{"formula": "planar-constrained hexagonal h-AlN with 8.33% of the cations replaced by Zn and 8.33% by Ti", "case": "Al40Zn4Ti4N48 SQS supercell, one configuration, coherent with wurtzite (0001) at +1% biaxial strain", "xc": "r2SCAN meta-GGA", "remark": "not checked against measurements", "energy relative to the wurtzite film [meV per formula unit]": 293.2}
{"formula": "planar-constrained hexagonal h-GaN with 8.33% of the cations replaced by Mg and 8.33% by Si", "case": "Ga40Mg4Si4N48 SQS supercell, one configuration, coherent with wurtzite (0001) at +2% biaxial strain", "xc": "HSE06 on r²SCAN+rVV10 geometries", "remark": "not checked against measurements", "energy relative to the wurtzite film [meV per formula unit]": 452.8}